DFT results

Q: What does MACE-MPA-0+D3(BJ) (machine-learned potential) give for trigonal PbSiCl₆ [P312]?
A: The average volume per atom is 30.6 Å³ per atom.